Ba2 Ir1 Ni1 O6 in #225, +3% biaxial strain in the (001) plane | DFT-r2SCAN (remark: doubtful: two programs disagree under PBEsol) | E(ε) − E(0) 14.74 meV atom⁻¹ | direction-averaged in-plane stress σ_ip (positive for tension) 5.715 GPa
magnesium metagermanate ilmenite, -2% uniaxial strain along [0001] | AM05 | E(ε) − E(0) 3.515 meV atom⁻¹ | longitudinal stress in uniaxial tension (+) or compression (−) -5.362 GPa
Ac1 O6 Sc1 Te1 in #149, -2% uniaxial strain along [0001] | DFT-r2SCAN | E(ε) − E(0) 2.087 meV atom⁻¹ | longitudinal stress in uniaxial tension (+) or compression (−) -2.234 GPa
bcc tantalum metal, -0.5% biaxial strain in the (111) plane | PET-OMAD-S (machine-learned potential) | E(ε) − E(0) 0.285 meV atom⁻¹ | direction-averaged in-plane stress σ_ip (positive for tension) -0.602 GPa
MnFe2Si in Fm-3m, -1.5% uniaxial strain along [001] | PET-OMat-S (machine-learned potential) | E(ε) − E(0) 1.898 meV atom⁻¹ | longitudinal stress in uniaxial tension (+) or compression (−) -3.729 GPa
Ca1 Mg5 Se6 in #12, +1% biaxial strain in the (100) plane, other dimensions held | r²SCAN+rVV10 | E(ε) − E(0) 2.049 meV atom⁻¹ | direction-averaged in-plane stress σ_ip (positive for tension) 1.514 GPa
ordered CoPSe0.25S0.75 in #146, +2.4% biaxial strain in the (10-10) plane | MACE-MPA-0+D3(BJ) (machine-learned potential) | E(ε) − E(0) 15.51 meV atom⁻¹ | direction-averaged in-plane stress σ_ip (positive for tension) 7.385 GPa
Br2 H1 K1 in #166, -2.4% uniaxial strain along [1-100] | DFT-PBEsol | E(ε) − E(0) 0.232 meV atom⁻¹ | longitudinal stress in uniaxial tension (+) or compression (−) -0.079 GPa
InAl3N4 in P3m1, +0.8% biaxial strain in the (0001) plane | DFT-PBEsol | E(ε) − E(0) 1.662 meV atom⁻¹ | direction-averaged in-plane stress σ_ip (positive for tension) 2.881 GPa
ordered Mg0.75Cd0.25Te0.25S0.75 in #160, +0.5% uniaxial strain along [11-20] | DFT-r2SCAN | E(ε) − E(0) 0.100 meV atom⁻¹ | longitudinal stress in uniaxial tension (+) or compression (−) 0.247 GPa
ordered AlP0.25As0.75 in #25, -1.5% uniaxial strain along [001] | DFT-PBEsol | E(ε) − E(0) 1.151 meV atom⁻¹ | longitudinal stress in uniaxial tension (+) or compression (−) -1.060 GPa
CsRbTeF6 in P3, +1% biaxial strain in the (0001) plane, other dimensions held | SevenNet-l3i5 (machine-learned potential) | E(ε) − E(0) 0.593 meV atom⁻¹ | direction-averaged in-plane stress σ_ip (positive for tension) 0.456 GPa
CdGa2O4 in P-42m, +2.4% biaxial strain in the (001) plane | DFT-PBEsol | E(ε) − E(0) 6.753 meV atom⁻¹ | direction-averaged in-plane stress σ_ip (positive for tension) 3.131 GPa
magnesium telluride in #166, +1% biaxial strain in the (0001) plane | r²SCAN+D3(BJ) | E(ε) − E(0) 1.698 meV atom⁻¹ | direction-averaged in-plane stress σ_ip (positive for tension) 0.820 GPa
lead diselenide in #140, -0.75% biaxial strain in the (001) plane | DFT-PBEsol | E(ε) − E(0) 0.815 meV atom⁻¹ | direction-averaged in-plane stress σ_ip (positive for tension) -0.609 GPa
CsSnGaF6 in P1, -3.6% uniaxial strain along [001], other dimensions held | DFT (LDA) | E(ε) − E(0) 1.507 meV atom⁻¹ | longitudinal stress in uniaxial tension (+) or compression (−) -0.821 GPa
Al1 B1 P2 in #31, +1.6% uniaxial strain along [001] | DFT-PBEsol | E(ε) − E(0) 2.510 meV atom⁻¹ | longitudinal stress in uniaxial tension (+) or compression (−) 3.260 GPa
Al1 As1 Ga2 P2 in #156, +2.4% biaxial strain in the (0001) plane | DFT-PBEsol | E(ε) − E(0) 12.39 meV atom⁻¹ | direction-averaged in-plane stress σ_ip (positive for tension) 3.952 GPa
B1 Ga2 In1 Sb4 in #6, +2% biaxial strain in the (001) plane | DFT-r2SCAN | E(ε) − E(0) 7.780 meV atom⁻¹ | direction-averaged in-plane stress σ_ip (positive for tension) 2.191 GPa
2H-tungsten disulphide in #194, +1.5% biaxial strain in the (0001) plane | rev-vdW-DF2 | E(ε) − E(0) 6.642 meV atom⁻¹ | direction-averaged in-plane stress σ_ip (positive for tension) 4.149 GPa
As1 F5 O1 Rb2 in #107, +1% biaxial strain in the (110) plane | DFT-r2SCAN | E(ε) − E(0) 0.311 meV atom⁻¹ | direction-averaged in-plane stress σ_ip (positive for tension) 0.284 GPa
InScAl3N5 in R3m, +2.4% uniaxial strain along [0001], other dimensions held | DFT-r2SCAN | E(ε) − E(0) 8.111 meV atom⁻¹ | longitudinal stress in uniaxial tension (+) or compression (−) 8.745 GPa
Th3P4-type hafnium(IV) nitride, +3% uniaxial strain along [110] | DFT-PBEsol | E(ε) − E(0) 9.122 meV atom⁻¹ | longitudinal stress in uniaxial tension (+) or compression (−) 8.439 GPa
beta-silicon nitride in #176, +1.12% shear strain between [0001] and [1-100] | DFT (LDA) | E(ε) − E(0) 0.392 meV atom⁻¹ | shear stress τ 1.091 GPa
berndtite (tin(IV) sulfide) in #164, +1.6% biaxial strain in the (10-10) plane | CHGNet 0.3.0+D3(BJ) (machine-learned potential) | E(ε) − E(0) 1.809 meV atom⁻¹ | direction-averaged in-plane stress σ_ip (positive for tension) 0.750 GPa
ordered Zr0.5Ti0.5O2 in #5, -3% biaxial strain in the (001) plane | PET-MAD-S 1.6 (machine-learned potential) | E(ε) − E(0) 14.90 meV atom⁻¹ | direction-averaged in-plane stress σ_ip (positive for tension) -5.397 GPa
zinc-blende ZnSe in F-43m, -1% biaxial strain in the (110) plane | DFT-r2SCAN | E(ε) − E(0) 1.858 meV atom⁻¹ | direction-averaged in-plane stress σ_ip (positive for tension) -1.240 GPa
Al2 Be1 Se1 Te3 in #1, +3% uniaxial strain along [100] | PET-MAD-S 1.6 (machine-learned potential) | E(ε) − E(0) 3.438 meV atom⁻¹ | longitudinal stress in uniaxial tension (+) or compression (−) 1.369 GPa
Ca1 Ge3 S4 in #6, -2.4% biaxial strain in the (010) plane | rVV10 | E(ε) − E(0) 7.231 meV atom⁻¹ | direction-averaged in-plane stress σ_ip (positive for tension) -2.254 GPa
Hf5TiS6 in P-62m, +1% biaxial strain in the (0001) plane | PET-OMAD-S (machine-learned potential) | E(ε) − E(0) 2.853 meV atom⁻¹ | direction-averaged in-plane stress σ_ip (positive for tension) 2.668 GPa
palladium in #225, +0.8% uniaxial strain along [111] | GFN1-xTB (tight binding) | E(ε) − E(0) 0.124 meV atom⁻¹ | longitudinal stress in uniaxial tension (+) or compression (−) 0.417 GPa
Ag1 Al4 Mg1 in #12, +1.6% biaxial strain in the (001) plane | PET-OMat-S (machine-learned potential) | E(ε) − E(0) 1.946 meV atom⁻¹ | direction-averaged in-plane stress σ_ip (positive for tension) 1.077 GPa